DFT results

2nd TS of Zr-O scission in ZrO2 wet etching (etchant H3PO4, water solvent, cluster model Zr(OH)3-OZr(OH)3), 4 further explicit waters, etchant at 1 mol/L, a path on which the metal first binds the new group; at this point: H transfer
functional: ωB97M-V/SMD//B3LYP-D4
Zr–O(leaving group) Wiberg bond index: 0.30
partial charge on the central Zr from IAO population analysis: 1.75 e
partial charge on the leaving oxygen from intrinsic atomic orbital analysis: -0.76 e

Zr(OSiH3)2(OH)-OSiH3 (solvent: water), prior to attack on the bond marked by the dash
functional: ωB97M-V/SMD//B3LYP-D4
Zr–O(leaving group) Wiberg bond index: 0.85
partial charge on the central Zr from IAO population analysis: 1.85 e
partial charge on the leaving oxygen from intrinsic atomic orbital analysis: -0.94 e
orbital energy of the HOMO: -10.666 eV
ε_LUMO (orbital may be diffuse): 0.577 eV

third intermediate in the aqueous cleavage of the Zr-O bond of Zr(OH)3-OSi(OH)3 (a cluster model of a silicate of Zr) by H2O2 (keeping its O-O bond), 3 further explicit waters, etchant at 1 mol/L, a path on which the metal first binds the new group; at this point: with the bond whole and a new group other than water on the metal
functional: ωB97M-V/SMD//B3LYP-D4
Zr–O(leaving group) Wiberg bond index: 0.65
partial charge on the leaving oxygen from intrinsic atomic orbital analysis: -0.99 e

second transition state of Zr-O bond cleavage in the ZrO2 cluster model Zr(OH)3-OZr(OH)3 by H2O2 in aqueous solution, the O-O bond of H2O2 retained, 3 further explicit waters, etchant at 1 mol/L, a path on which the metal first binds the new group; at this point: H transfer
functional: ωB97M-V/SMD//B3LYP-D4
Zr–O(leaving group) Wiberg bond index: 0.50

the second transition state in the aqueous cleavage of the Zr-O bond of Zr(OH)F2-OZr(OH)3 (a cluster model of ZrO2) by HF with H3O⁺, 3 further explicit waters, etchant at 1 mol/L, its parts already together, a path on which the metal first binds the new group; at this point: 2 H transfers
functional: ωB97M-V/SMD//B3LYP-D4
Zr–O(leaving group) Wiberg bond index: 0.58
partial charge on the central Zr from IAO population analysis: 1.85 e
partial charge on the leaving oxygen from intrinsic atomic orbital analysis: -0.84 e